When the phosphorus-rhenium pair (P(Se)–Re(W)) in 2H-WSe2 (2H polytype, at the measured lattice, charge 0, Cs symmetry, local vibrational mode: the 2nd highest of 3) is calculated with DFT-r2SCAN, the harmonic wavenumber is 342 cm-1.
We ran transition-state theory with Eckart tunneling on ωB97M-V//ωB97X-D3(BJ) on the gas-phase proton-transfer reaction WOF4 + HBr → WOBrF3 + HF (remark: this method missed its lab check on rates) and found that its log10(k_∞/k_coll) at 100 °C is -10.7, its log10(k_∞/k_coll) at 200 °C is -9.3, its log10(k_∞/k_coll) at 300 °C is -8.3 and its log10(k_∞/k_coll) at 400 °C is -7.6.
We ran DFT-HSE06 on the oxygen-sulfur pair (O(C)–S(C)) in 4H-SiC (4H polytype, charge +1, spin 1/2, on the hexagonal site of C and the hexagonal site of C, about C1 symmetry, nucleus: Si with 1 O at 1.87 Å, 2 C at 1.88 to 1.89 Å, 1 Si at 2.39 Å and 1 S at 2.48 Å, 3.1 Å from the atom with the most spin) (remark: probably depends on the cell's size; sensitive to the k-mesh; rough, as it's sensitive to the k-mesh; the isotropic part lacks core polarization) and found that its ²⁹Si Fermi contact term is -34.0 MHz and its anisotropic part b of the silicon-29 hyperfine interaction (where A∥ = a + 2b) is -5.37 MHz.
We ran ωB97M-V//ωB97X-D3(BJ) on the gas-phase dissociative ionization e⁻ + VO(OEt)3 → V(OEt)3⁺ + O + 2 e⁻ (remark: not checked against measurements) and found that its E_th (thermochemical, 0 K) is 12.39 eV.
When the gas-phase protolysis Nb(N(CH3)2)5 + CH3CH(CH3)OH → Nb(CH3CH(CH3)O)(N(CH3)2)4 + HN(CH3)2 is calculated with transition-state theory with Eckart tunneling on PBE0-D3(BJ)//ωB97X-D3(BJ) (remark: the same calculation in ωB97M-V missed its lab check on rates; overstated, as the saddle lies below the reactants), the base-10 logarithm of the limiting high-pressure rate constant k_∞ in cm³ molecule⁻¹ s⁻¹ at 100 °C is -15.7, the base-10 logarithm of the limiting high-pressure rate constant k_∞ in cm³ molecule⁻¹ s⁻¹ at 200 °C is -16.0, the base-10 logarithm of the limiting high-pressure rate constant k_∞ in cm³ molecule⁻¹ s⁻¹ at 300 °C is -16.1 and the base-10 logarithm of the limiting high-pressure rate constant k_∞ in cm³ molecule⁻¹ s⁻¹ at 400 °C is -16.2.
When a free-standing 0.76 nm diameter [100] nanowire of Cu3Al (space group Pmmn) (with the a axis shorter than b, 16 atoms per repeat, as Al4Cu12) is calculated with RPBE on rescaled r²SCAN geometries, the density of states at the Fermi level is 0.266 states/(eV atom).
When Ni/ZrN(100) (single adatom, bare surface) is calculated with transition-state theory on rev-vdW-DF2 with r²SCAN+rVV10's prefactor (remark: the same calculation in r2SCAN+rVV10 missed its lab check on barriers; the program warned about an electronic state), the single-path hopping rate in the most favorable direction at 25 °C is 160 s⁻¹, the single-path hopping rate in the most favorable direction at 100 °C is 17000 s⁻¹, the single-path hopping rate in the most favorable direction at 250 °C is 3.4e+06 s⁻¹ and the single-path hopping rate in the most favorable direction at 400 °C is 6.5e+07 s⁻¹.
When the reaction SiHCl3* → SiHCl2* + Cl* on Si-terminated PtSi(011) (axes b < a < c) precovered with 6.3 Cl per nm² (simulation cell of 1.58 nm² in the surface plane) is calculated with RPBE//rev-vdW-DF2 (remark: the layer rearranges into a higher form than its reference, and a lower one may exist; the barrier may be too high, as the path starts above the reactants' lowest state; the surface itself rearranges), the reverse E_a relative to isolated adsorbed products is 1.17 eV.
We ran DFT-HSE06 on Fe on Hf's site in HfSiO4 (space group I41/amd) (net spin 6 μB at charge 0 and 5 μB at charge -1) (remark: the spin is unsure; such energies were too low in their lab check) and found that its vertical optical emission energy, conduction band to defect, charge 0 before capture is 5.22 eV and its vertical optical ionization energy, hole to the valence band, initial charge state 0 is 2.02 eV.
When a surface Hf atom (bonded to 4 O and 2 F, and to Cl of the adsorbate; 3.3 Å below the adsorbate-free surface's top heavy atom) beside reacted SiCl4 (split into Cl3Si (on O) and Cl (on Hf)) on am-HfO2 with a surface F concentration of 6.7 at./nm² (coverage = 0.84/nm2) is calculated with PBEsol ΔSCF on r²SCAN+rVV10 geometries (remark: its lab check passed, but had no case like this; one small patch, and a learned potential made the glass; the surface is metastable, as it has a lower form; other products may be lower; less sure for a transition metal in a compound), the Hf 4f7/2 core-level shift with respect to the substrate line is 0.55 eV.
When the gas-phase dissociative ionization e⁻ + PMe2Ph → PMe2 + Ph⁺ + 2 e⁻ is calculated with CCSD(T)//ωB97X-D3(BJ) (remark: not checked against measurements), the E_th (thermochemical, 0 K) is 11.86 eV.
When Ti diffusion along the coincidence interface of Cu(111) with bcc Ta(110) (14:10 surface unit cells, twist angle 10.2°, in-plane strain in Ta of 3.1% and -2.7%) is calculated with DFT-r2SCAN (remark: this method missed its lab check; an idealized interface), the Q ∥ [-101] (incl. any defect formation) is 1.61 eV, the Q ∥ [1-21] (incl. any defect formation) is 1.61 eV, the activation energy difference relative to bulk diffusion, along the easiest direction is -0.26 eV and the effective boundary activation energy with segregation, Q_gb + E_seg, minus the bulk activation energy (lowest-Q direction) is -0.59 eV.
When the symmetric tilt grain boundary (10-13)[1-210] in hexagonal close-packed ruthenium (mode I loading normal to the GB, 0 K, lateral lattice clamped, bicrystal with 44 sites, narrowest span 2.7 Å, interboundary distance 13 Å, 450 eV cutoff) is calculated with RPBE (remark: not checked against measurements; usually a few % past an instability), the peak normal stress σ_max in an ab initio tensile test is 33.6 GPa.
When the aluminum-vacancy pair (Al(La)–V(O)) in hexagonal La2O3 (space group P-3m1) (charge -1, spin 1/2, on the O site with 4 La at a mean 2.39 Å, about Cs symmetry, nucleus: La with 7 O at 2.37 to 2.81 Å, 3.91 Å from the atom with the most spin) is calculated with DFT-HSE06, the Voronoi spin population of the atom is 0.038 electrons, the net p-electron spin within the atom's projector augmented-wave sphere is 0.001 electrons, the d-orbital spin population in the atom's PAW sphere is 0.015 electrons and the N_f↑ − N_f↓ in the atom's PAW sphere is 0.005 electrons.
When a free-standing 2 nm thick (101) film of Al3Zr (space group I4/mmm) (D023 structure, 41 atomic layers, both faces Al-terminated and cut 0.49 Å above the next Al layer, 300 K, current along [010]) is calculated with PBEsol on rescaled r²SCAN geometries (remark: not checked against measurements), the width-normalised Sharvin conductance G_Sh/W is 9.35 G₀/nm, the conductance per unit cross-section in the ballistic limit is 0.364 ×10¹⁵ S/m², the ratio of ballistic conductance per cross-sectional area to that of the bulk is 0.824 and the fraction of bulk conductivity at the same constant scattering time is 0.451.
We ran HSE06 on r²SCAN geometries on an O atom (neighbours Zn at 1.82 Å (which has 3 O), Ga at 1.87 Å (4 O), Zn at 1.97 Å (4 O); 3.85 Å from the defect) at an O vacancy with one H 2.1 Å away (charge +1; as H on metal; the missing O was bonded to 3 Ga; the metals nearest to the vacant site are Ga at 1.9 Å, Ga at 2.2 Å, Ga at 2.4 Å, Zn at 2.6 Å and Zn at 2.7 Å) in a-Ga-Zn-O (cation ratio Ga:Zn = 1:2) (remark: such values missed their lab check; a learned potential made the glass) and found that its ¹⁷O quadrupolar coupling constant C_Q is 4.50 MHz and its quadrupolar asymmetry is 0.19.
When the germanium-vacancy pair (Ge(Zr)–V(O)) in monoclinic ZrO2 (net charge +1, electron spin 1/2, host O site with 3 bonds to Zr averaging 2.09 Å, symmetry close to C1) is calculated with DD-PBE0 on HSE06 geometries (remark: this charge is never the stable one), the net unpaired spin on all germanium atoms combined is 0.47 electrons, the net unpaired spin on all oxygen atoms combined is 0.49 electrons and the net unpaired spin on all zirconium atoms combined is 0.04 electrons.
When the etch step *YF3 + HF(g) → *YF3-F + H (on 1 O), where F is shared with Y (HF splitting its H-F bond) on fluorinated cubic bixbyite Y2O3(111) with F density 9.3 nm⁻² (periodic slab with a lateral area of 1.94 nm²) is calculated with RPBE//r²SCAN+rVV10 (remark: not checked against measurements; the surface has many forms, and lower ones may exist), the activation energy from the adsorbed state is 1.07 eV, the ΔE_TS vs. isolated reactants is 0.68 eV and the activation energy of the reverse reaction is 0.00 eV.
We ran rev-vdW-DF2 on the band of the bend of SiH bonded to two Ge and Si (the higher in wavenumber of 2 such; one mode per cell) at the reacting site before the step Cl* + H* → HCl(g) (at neighbouring atoms of two dimers in one row (Si-Cl and Si-H)) on otherwise clean Si0.25Ge0.75(001)-2×1 (lateral cell size 2.5 nm²) (remark: not checked against measurements) and found that its IR intensity per cell with the field normal to the surface is 0.0 km/mol.
When Al on Ge's site next to a vacancy of O in rutile GeO2 (space group P42/mnm) (charge 0, spin 1/2, about C2v symmetry, nucleus: Ge with 5 O at 1.83 to 1.90 Å, with the most spin, mean of 2 alike) is calculated with PBEsol on HSE06 geometries (remark: this charge is never the stable one), the germanium-73 quadrupole coupling constant (QCC) is 17.4 MHz and the Voronoi spin population of the atom is 0.202 electrons.
When the surface reaction SiH3Cl* → SiH3* + Cl* on NiSi (111), Ni/Si-terminated, carrying 6.9 Cl per nm² beforehand (simulation cell of 1.16 nm² in the surface plane) is calculated with optB88-vdW//rev-vdW-DF2 (remark: the same calculation in rev-vdW-DF2 missed its lab check on clean surfaces' barriers; the surface itself rearranges; the layer rearranges into a higher form than its reference, and a lower one may exist; the clean surface was searched harder than the layer; DFT didn't follow the whole path; it binds differently on the clean surface), the transition-state energy relative to that on the clean surface, both referenced to the gas phase is 1.22 eV.
When the zinc-hydrogen pair (Zn(Ga)–H(i)) in beta-Ga2O3 (space group C2/m) (charge +1, spin 1/2, on the Ga site with 4 O at a mean 1.84 Å, about C1 symmetry, nucleus: Ga with 6 O at 1.92 to 2.06 Å, 2.04 Å from the atom with the most spin) is calculated with DD-PBE0 on HSE06 geometries (remark: the sign means little, as η is near 1), the e²qQ/h for ⁶⁹Ga is 11.7 MHz.
When adsorbed layer of F atoms on Ir(100) (simulation cell of 1.19 nm² in the surface plane) is calculated with RPBE//rev-vdW-DF2 (remark: a forced packing, past saturation), the E_f per adsorbate at 23.5 nm⁻² (average, referenced to F2(g)) is -0.82 eV.
We ran DD-PBE0 on HSE06 geometries on the lithium-beryllium pair (Li(Ga)–Be(i)) in GaN (gallium nitride) (charge +1, spin 1/2, about Cs symmetry, nucleus: Ga with 4 N at 1.93 to 1.95 Å, 1.95 Å from the atom with the most spin, mean of 2 alike) (remark: the isotropic part lacks core polarization) and found that its gallium-69 contact hyperfine constant is -97.7 MHz and its ⁶⁹Ga anisotropic hyperfine parameter b (A∥ = a + 2b) is 1.65 MHz.
When lithium replacing silicon in zincblende GeSi is calculated with DFT-HSE06 (remark: may be too deep; unreliable, as a larger cell changes the relaxation energy greatly), the d_FC (hole capture, initial charge state -2) is 0.15 eV and the average phonon energy for hole capture in charge state -2 is 32 meV.
We ran rev-vdW-DF2 on Mn_5 cluster on monolayer MoS2 (lowest-energy structure found, unreacted with the surface) (remark: the same calculation in r2SCAN+rVV10 missed its lab check) and found that its binding energy per atom relative to isolated adatoms (positive = bound) is 0.93 eV.
When an O atom (bonded to 4 Zn at 1.91 to 2.29 Å) in a-In-Zn-O (cation ratio In:Zn = 2:1) (melt-quench model no. 8, without defects) is calculated with r²SCAN with semicore states (remark: such values missed their lab check; a learned potential made the glass), the ¹⁷O quadrupolar coupling constant C_Q is 1.75 MHz.
When the reaction O-SiH2(NHtBu)* + NH2 → O-SiH(NHtBu)* + NH3 (hydrogen abstraction by a radical; following O-H* + SiH2(NHtBu)2 → O-SiH2(NHtBu)* + tBuNH2; the grafted Si is bonded to one O of the surface) on α-cristobalite SiO2(101) with 4.9 single silanols per nm² (1.63 nm² cell) is calculated with HSE06-D3(BJ)//r²SCAN+rVV10 (remark: not checked against measurements; no other adsorption site was searched), the energy of adsorption of the unreacted species (exothermic taken as negative) is -0.50 eV.
We ran PBEsol ΔSCF on r²SCAN+rVV10 geometries on a Si atom (in Cl2HSi; bonded to H and 2 Cl, and to N of the surface) of reacted SiHCl3 (split into Cl2HSi (on N and Si) and Cl (on Si)) on bare β-Si3N4(0001) (coverage 0.67 per nm²) (remark: not checked against measurements; the surface is metastable, as it has a lower form; other products may be lower) and found that its Si 2p3/2 core-level binding energy shift ΔE_B referenced to Si coordinated by H and 3 Cl in the free SiHCl3 molecule is -1.16 eV.
When AlAs (F-43m) at 6.25% O occupancy of the As site (1.4×10²¹ O atoms per cm³) (neutral dopants in a periodic supercell, lattice constants fixed at the undoped r2SCAN values, 3m site symmetry, without SOC) is calculated with LAK on r²SCAN geometries (remark: not checked against measurements), the oxygen character of the conduction band edge is 0.6 % and the CBM exchange splitting ΔE_ex (minority − majority) is 0.074 eV.
We ran r²SCAN+rVV10 on In-doped brookite TiO2 (2 In on Ti sites and 1 oxygen vacancy per 16 f.u.) (most stable configuration found, fully relaxed cell) (remark: this method missed its lab check; the rutile cell can't hold a distortion that may lower it; these methods wrongly put other TiO2 phases below rutile; the brookite cell's phonons weren't tested) and found that its E − E_rutile is -6.7 meV per formula unit.
When the reaction SiCl4* → SiCl3* + Cl* on Si-terminated Mo3Si(110) precovered with 7.4 Cl per nm² (1.35 nm² cell) is calculated with rev-vdW-DF2 (remark: this method missed its lab check on clean surfaces' barriers; the layer rearranges into a higher form than its reference, and a lower one may exist), the activation energy from the adsorbed reactant is 1.73 eV and the apparent activation energy relative to the gas-phase reactant is 1.39 eV.